Calculated properties

AgGe2Zr2 (No. 127)
functional: r²SCAN
average interband ε₂ between 800 and 2500 nm: 26

C5ScTa5 (No. 12)
functional: r²SCAN
average interband ε₂ between 800 and 2500 nm: 29

NiPa2Si3 (No. 25)
functional: r²SCAN
average interband ε₂ between 800 and 2500 nm: 39

Au3Ca2Sr2 (No. 166)
functional: r²SCAN
average interband ε₂ between 800 and 2500 nm: 37

Rh4Pt4In (I4/mmm)
functional: r²SCAN
average interband ε₂ between 800 and 2500 nm: 67

Rh3InGa2 (P4/mmm)
functional: r²SCAN
average interband ε₂ between 800 and 2500 nm: 21

ScTi2Pd9 (P4/mmm)
functional: r²SCAN
average interband ε₂ between 800 and 2500 nm: 19

ScZrPd14 (P4/mmm)
functional: r²SCAN
average interband ε₂ between 800 and 2500 nm: 43

AgTi2V (No. 123)
functional: r²SCAN
average interband ε₂ between 800 and 2500 nm: 37

Ge2PdSrZn (No. 119)
functional: r²SCAN
average interband ε₂ between 800 and 2500 nm: 18

Sc2PtAl3 (P63/mmc)
functional: r²SCAN
average interband ε₂ between 800 and 2500 nm: 35

B2Nb5Zn (No. 140)
functional: r²SCAN
average interband ε₂ between 800 and 2500 nm: 42

ScAsS (P4/nmm)
functional: r²SCAN
average interband ε₂ between 800 and 2500 nm: 4.1

Ga4Zr3 (No. 63)
functional: r²SCAN
average interband ε₂ between 800 and 2500 nm: 25

BaSbSr (No. 216)
functional: r2SCAN+rVV10
average interband ε₂ between 800 and 2500 nm: 2.2

Ag5Au2Zn (No. 55)
functional: r²SCAN
average interband ε₂ between 800 and 2500 nm: 20